With DFT-PBEsol, we obtain for Mg₂NbO₃ (C2/m) an E_form of -2.42 eV per atom.
With DFT-PBEsol, we obtain for HgPbSeTe (Cm) an E_form of -0.18 eV per atom.
With DFT-r2SCAN, we obtain for L21 CuRh₂Sn an E_form of -0.37 eV per atom.
With MACE-MPA-0 (machine-learned potential), we obtain for AuGaMgSr (R3m) an E_form of -0.46 eV per atom.
With DFT-HSE06, we obtain for CdF₆Th (Fm3̄m) an E_form of -3.53 eV per atom.
With rVV10, we obtain for PbSSeZn (P6̄m2) an E_form of -0.51 eV per atom.
Calculations on Ba₂InO₈Rh₃ (R3m) with DFT (LDA) (remark: doubtful: it includes the strain energy of another functional's geometry) yield an E_form of -1.70 eV per atom.
With mBEEF, we obtain for IrRhSi₂Zn₄ (P6̄m2) an E_form of -0.41 eV per atom.
With DFT-HSE06, we obtain for InKO₂ (P6₃/mmc) an E_form of -1.59 eV per atom.
With rSCAN, we obtain for Co2AlSi2 (P-3m1) an E_form of -0.45 eV per atom.
With r2SCAN+rVV10, we obtain for barium dititanate (C2) an E_form of -3.46 eV per atom.
With MACE-MPA-0+D3(BJ) (machine-learned potential), we obtain for ordered Cd₀.₅Hg₀.₅Se (I4̄2d) an E_form of -0.38 eV per atom.
With DFT-r2SCAN, we obtain for Al₃MgZn₂ (Cmmm) an E_form of 0.03 eV per atom.
With DFT (LDA), we obtain for CsRhSe₂ (P3̄m1) (remark: doubtful: it includes the strain energy of another functional's geometry) an E_form of -0.72 eV per atom.
With PET-MAD-S 1.6 (machine-learned potential), we obtain for CuLa2N2 (I4/mmm) an E_form of -1.20 eV per atom.
With r2SCAN+rVV10, we obtain for Ca4NPTe (Cmcm) an E_form of -1.45 eV per atom.
Calculations on Ba₂Li₂SSe₄Zr (Cm) with PET-OMat-S (machine-learned potential) yield an E_form of -1.63 eV per atom.
Calculations on AgAuSn₈ (C222) with MACE-MPA-0 (machine-learned potential) yield an E_form of -0.02 eV per atom.
Calculations on AgI₆InNaY (R3) with DFT-PBEsol yield an E_form of -1.09 eV per atom.
With PET-MAD-S 1.6 (machine-learned potential), we obtain for Rb2Mg2PSb (P4mm) an E_form of -0.75 eV per atom.
Calculations on PRu₂SiY (I4mm) with MACE-MPA-0 (machine-learned potential) yield an E_form of -1.01 eV per atom.
Calculations on Ca₃In₂Mg₃ (P6̄2m) with PBEsol+D3 (remark: doubtful: it includes the strain energy of another functional's geometry) yield an E_form of -0.24 eV per atom.
Calculations on Mn5CoPt2 (I4/mmm) with DFT-PBEsol (remark: doubtful) yield an E_form of -0.13 eV per atom.
Calculations on BaLi₂Te₂ (I4/mmm) with DFT-HSE06 yield an E_form of -1.48 eV per atom.
With vdW-DF2, we obtain for B₂O₆SiZn (R3̄) (remark: doubtful: it includes the strain energy of another functional's geometry) an E_form of -2.41 eV per atom.
With DFT-r2SCAN, we obtain for Ag₂CdPt (P6̄m2) an E_form of -0.03 eV per atom.
Calculations on Au₂BaMg (R3̄m) with DFT-HSE06 yield an E_form of -0.65 eV per atom.
With WC, we obtain for Pt7Ag (Fm-3m) an E_form of -0.01 eV per atom.
Calculations on ordered AlSb₀.₇₅As₀.₂₅ (Pm3̄m) with PET-OMat-S (machine-learned potential) yield an E_form of 0.05 eV per atom.
With DFT-r2SCAN, we obtain for ScGa4AlN6 (P3m1) an E_form of -0.96 eV per atom.
Calculations on TiNbCN (P4mm) with SOGGA yield an E_form of -1.20 eV per atom.
Calculations on Ag₄PdY (R3m) with MACE-MPA-0 (machine-learned potential) yield an E_form of -0.30 eV per atom.